DFT results

| Crystal | Space group | Case | Functional | Calculated smallest direct gap [eV] |
|---|---|---|---|---|
| LuCuO₂ | R3̄m | under biaxial strain of +2% in the (101̄0) plane, other dimensions fixed | B3PW91 | 4.567 |